crystal  system  theory  remark  As–Se distance for the scissile bond (attacked to departing atom) [Å]  d(As–Cl) between the attacked atom and the Cl from the molecule [Å]  Cl–H distance (Cl from the molecule, H the transferred atom) [Å]  distance d(Se–H) between the leaving and transferred atoms [Å]
amorphous As2Se3  reaction As-Se + HCl → As-Cl + H-Se of one molecule with one As-Se bond, at one 2.42 Å bond picked for a low transition state, with the attacked As bonded to 3 Se, and the leaving Se to 2 As at an angle of 105° to the bond, in the product  r²SCAN+rVV10  a learned potential made the glass; the attacked bond doesn't fully break  2.63  2.52  3.23  1.49